Computed values

As measured, Se (P3221) has a hole mass of 1.4 m_e (trigonal, density-of-states). When trigonal Se [P3221] is calculated with r²SCAN+D3(BJ), the hole mass (harmonic mean over directions) is 0.392 m_e.
We ran HSE06@PBE on ordered CsPbCl1.5I1.5 [Pmm2] and found that its calculated band gap is 2.4 eV.
When MgMnO2 [R-3m] is calculated with DFT-PBE (remark: not the ground state), the lattice constant a is 3.085 Å, the lattice constant c is 15.17 Å, the density is 4.432 g/cm³ and the mean distance to the nearest neighbour is 2.163 Å.
When a free-standing 2D crystal of C (-3% in-plane biaxial strain) is calculated with DFT (LDA) (remark: doubtful), the work function is 4.2 eV.